Formula & Case & Functional & N vib. freq. (fixed host, lower of 2 modes ⊥ to path) [cm-1] & Higher frequency of the two N modes orthogonal to the reaction coordinate in a rigid host [cm-1] \\
\hline
the transition state for diffusion of N into the Al/Ru-terminated RuAl(110) surface & 1.3 N atoms/nm², between its most stable site up to 2.15 Å deep and that 2.15 to 4.3 Å deep & rev-vdW-DF2 & 315 & 710 \\